Calculated properties

YPdSn2 (space group P4/nmm) by r2SCAN -> unscreened Drude ħω_p 4.86 eV, minimum principal-axis bare plasma energy ħω_p,min 1.07 eV, position of the lowest plasmon resonance 13.12 eV, solar absorptance of an opaque sample 42 %, T_vis of a 10 nm film 23 %, hyperbolic bandwidth 0.56 eV
PrNiC2 (space group Amm2) by r2SCAN -> unscreened Drude ħω_p 3.17 eV, minimum principal-axis bare plasma energy ħω_p,min 2.42 eV, position of the lowest plasmon resonance 15.12 eV, interband threshold energy E_ib 0.51 eV, solar absorptance of an opaque sample 59 %, T_vis of a 10 nm film 38 %
Al2Sc4Y (space group R-3m) by r2SCAN -> unscreened Drude ħω_p 1.86 eV, minimum principal-axis bare plasma energy ħω_p,min 1.45 eV, position of the lowest plasmon resonance 13.52 eV, solar absorptance of an opaque sample 45 %, T_vis of a 10 nm film 23 %, hyperbolic bandwidth 0.00 eV
NiMoHf2 (space group Fm-3m) by r2SCAN -> unscreened Drude ħω_p 3.62 eV, position of the lowest plasmon resonance 14.96 eV, Q_LSP (−ε′/ε″) at 633 nm 0.26, solar absorptance of an opaque sample 37 %, T_vis of a 10 nm film 25 %, avg. Im ε_inter for λ from 800 to 2500 nm 62
Ir2FeV (space group P4/mmm) by r2SCAN -> unscreened Drude ħω_p 5.40 eV, minimum principal-axis bare plasma energy ħω_p,min 4.84 eV, solar absorptance of an opaque sample 35 %, T_vis of a 10 nm film 9 %, hyperbolic bandwidth 0.00 eV, avg. Im ε_inter for λ from 800 to 2500 nm 39
Ni5CaSi3 (space group Cmcm) by r2SCAN -> unscreened Drude ħω_p 3.14 eV, minimum principal-axis bare plasma energy ħω_p,min 2.77 eV, position of the lowest plasmon resonance 17.60 eV, Q_LSP (−ε′/ε″) at 633 nm 0.29, solar absorptance of an opaque sample 41 %, T_vis of a 10 nm film 29 %
Ti4FeRh5 (space group P4/mmm) by r2SCAN -> unscreened Drude ħω_p 4.38 eV, minimum principal-axis bare plasma energy ħω_p,min 2.39 eV, position of the lowest plasmon resonance 10.83 eV, solar absorptance of an opaque sample 44 %, T_vis of a 10 nm film 22 %, hyperbolic bandwidth 0.00 eV
LaCaTe2 (space group R-3m) by r²SCAN+rVV10 -> unscreened Drude ħω_p 3.62 eV, minimum principal-axis bare plasma energy ħω_p,min 3.16 eV, position of the lowest plasmon resonance 1.33 eV, width of the transparency window above the plasmon 0.00 eV, solar absorptance of an opaque sample 67 %, T_vis of a 10 nm film 81 %
ThIr2Si2 (space group P4/nmm) by r2SCAN -> unscreened Drude ħω_p 3.60 eV, minimum principal-axis bare plasma energy ħω_p,min 1.80 eV, position of the lowest plasmon resonance 17.74 eV, solar absorptance of an opaque sample 50 %, T_vis of a 10 nm film 30 %, hyperbolic bandwidth 0.00 eV
Al6Ag6Mg (space group P6/mmm) by r2SCAN -> unscreened Drude ħω_p 4.90 eV, minimum principal-axis bare plasma energy ħω_p,min 4.80 eV, position of the lowest plasmon resonance 11.89 eV, Q_LSP (−ε′/ε″) at 633 nm 0.63, solar absorptance of an opaque sample 28 %, T_vis of a 10 nm film 16 %
In4RhNiSc2 (space group Amm2) by r2SCAN -> unscreened Drude ħω_p 3.85 eV, minimum principal-axis bare plasma energy ħω_p,min 3.33 eV, position of the lowest plasmon resonance 12.62 eV, solar absorptance of an opaque sample 44 %, T_vis of a 10 nm film 26 %, hyperbolic bandwidth 0.00 eV
Hf2PdGe2 (space group C2/m) by r2SCAN -> unscreened Drude ħω_p 2.96 eV, minimum principal-axis bare plasma energy ħω_p,min 2.51 eV, position of the lowest plasmon resonance 17.99 eV, solar absorptance of an opaque sample 47 %, T_vis of a 10 nm film 23 %, hyperbolic bandwidth 0.00 eV
MnSrSbO6 (space group P312) by r²SCAN+U -> unscreened Drude ħω_p 0.59 eV, position of the lowest plasmon resonance 23.87 eV, solar absorptance of an opaque sample 84 %, T_vis of a 10 nm film 91 %, hyperbolic bandwidth 0.00 eV, avg. Im ε_inter for λ from 800 to 2500 nm 4.9
Fe2ZnBa3O9 (space group P-3m1) by r²SCAN+U -> unscreened Drude ħω_p 2.17 eV, minimum principal-axis bare plasma energy ħω_p,min 2.02 eV, position of the lowest plasmon resonance 4.07 eV, width of the transparency window above the plasmon 0.00 eV, solar absorptance of an opaque sample 64 %, T_vis of a 10 nm film 61 %
Cu3AsSe4 (space group P-43m) by r2SCAN -> unscreened Drude ħω_p 2.86 eV, position of the lowest plasmon resonance 18.09 eV, solar absorptance of an opaque sample 65 %, T_vis of a 10 nm film 52 %, avg. Im ε_inter for λ from 800 to 2500 nm 9.5
Sc4SbTe3 (space group I4/mmm) by r²SCAN+rVV10 -> unscreened Drude ħω_p 4.14 eV, minimum principal-axis bare plasma energy ħω_p,min 2.82 eV, position of the lowest plasmon resonance 16.58 eV, solar absorptance of an opaque sample 57 %, T_vis of a 10 nm film 56 %, hyperbolic bandwidth 0.00 eV